With DFT-r2SCAN, we obtain for an O atom (bonded to 2 In and 2 Zn; 3.30 Å from the defect) at an O vacancy holding one H (charge +1; as H on metal; the missing O was bonded to 2 In and 2 Zn; nearest metals Zn at 1.9 Å, In at 2.2 Å, In at 2.3 Å, Zn at 2.7 Å and In at 3.8 Å) in amorphous InZnO_x (In/Zn = 5/1) (remark: not checked against measurements; a learned potential made the glass; without the cell's charged background, about 0.2 eV higher per unit of positive charge; with the core hole its sign may differ) an initial-state contribution to the O 1s binding energy shift from the average over O atoms in the defect-free film of 0.02 eV and an initial-state chemical shift of the O 1s XPS binding energy from the same atom's defect-free value of 0.06 eV.

Calculations on a surface Ta atom (bonded to 5 N, and to Co of the adsorbate; 0.6 Å below the adsorbate-free surface's top heavy atom; one of 2 alike) beside intact adsorbed CoCp2 on distorted cubic TaN(100) without adsorbates (coverage 0.65 per nm²) with r2SCAN ΔSCF on r2SCAN+rVV10 geometries (remark: its lab check passed, but had no case like this; the thin slab distorts; the surface is metastable, as it has a lower form; partly dissociated, with a bond stretched by over 18%; the slab is probably too thin, so it may be 0.4 eV off; its calibration, in a metal, may not carry over) yield a binding energy of the Ta 4f7/2 photoemission line (zero at the Fermi level, calibrated using one measured line) of 23.85 eV.

With r2SCAN+rVV10, we obtain for a surface Cu atom (bonded to 9 Cu, and to N of the adsorbate; 0.2 Å above the adsorbate-free surface's top heavy atom) beside the adsorbed product of the step NMe2* → MeN=CH2* + H* (earlier: NMe2 is adsorbed alone) on bare Cu(111) (coverage 1.14 per nm²) (remark: the product may have lower forms) a minimum Cu–Cu bond length of 2.52 Å, a length of the longest copper–copper bond of 2.62 Å and a Cu–N bond length to the adsorbate of 2.05 Å.

Calculations on Se$_{\mathrm{O}}$ in bixbyite diindium trioxide (charge +1, spin 1/2, about C1 symmetry, nucleus: In with 5 O at 2.09 to 2.24 Å and 1 Se at 2.90 Å, 2.9 Å from the atom with the most spin) with PBEsol on HSE06 geometries (remark: this charge is never the stable one; the isotropic part lacks core polarization) yield an A$_{iso}$(¹¹⁵In) of 109 MHz and an axial component of the ¹¹⁵In hyperfine tensor, (A∥ − a$_{iso}$)/2 of 11.7 MHz.

Calculations on the reaction Zn* + 2 F* + 2 iPrOH(g) → Zn vacancy + Zn(OiPr)2(g) + 2 HF(g) at a top Zn atom (originally bonded to 5 F) on ZnF$_{2}$(110) slab (1.65 nm² cell) with rev-vdW-DF2//r2SCAN+rVV10 (remark: r2SCAN+rVV10 missed its lab check on which materials etch) yield a total reaction energy per atom removed of 3.68 eV.

Calculations on the reaction N2H4* → NH2NH* + H* on Mo(110) precovered with 1.1 PhMe per nm² (1.75 nm² cell) with rev-vdW-DF2 (remark: this method missed its lab check on clean surfaces' barriers) yield an E$_{TS}$ − E$_{IS}$, with the adsorbed reactant as initial state of 0.50 eV and a reverse reaction barrier with respect to separately adsorbed products of 1.84 eV.

With r2SCAN ΔSCF on r2SCAN+rVV10 geometries, we obtain for a surface Ga atom (bonded to 3 O, and to Cl of the adsorbate; 0.2 Å below the adsorbate-free surface's top heavy atom; one of 2 alike) beside reacted BCl3 (split into BCl2 (on Ga and O) and Cl (on Ga)) on bare β-Ga2O3(010) (coverage 0.73 per nm²) (remark: its lab check passed, but had no case like this; the surface is metastable, as it has a lower form; other products may be lower) a binding energy offset of the gallium 2p3/2 photoemission peak from the substrate's own peak of 0.09 eV, a Ga 2p3/2 BE shift from the substrate line (initial-state part only) of 0.17 eV and a relaxation contribution to the Ga 2p3/2 chemical shift with respect to the substrate peak of -0.08 eV.

With r2SCAN ΔSCF on r2SCAN+rVV10 geometries, we obtain for a C atom (in C8H20N2Si; bonded to 3 H and C; C-C 1.53 Å; one of 5 alike) of reacted SiH2(NHtBu)2 (split into C8H20N2Si (on O and Ru) and 2 × H (on Ru)) on O(2×2)/Ru(0001) surface with hcp-site O at 1/4 ML coverage (coverage 0.57 per nm²) (remark: not checked against measurements; other products may be lower) a core-level C 1s binding-energy shift (relative to C bonded to 3 H and C in gaseous SiH2(NHtBu)2, after adding the adsorbate-free surface's work function) of -0.45 eV, an initial-state part of the C 1s shift (relative to C bonded to 3 H and C in gaseous SiH2(NHtBu)2, after adding the adsorbate-free surface's work function) of 0.98 eV and a final-state (screening) part of the C 1s shift (relative to C bonded to 3 H and C in gaseous SiH2(NHtBu)2, after adding the adsorbate-free surface's work function) of -1.43 eV.